Simulation summary

GGA-PBEsol predicts that CsRb2Ir3S6 (Cm) has a volume of 21.1 Å³ per atom.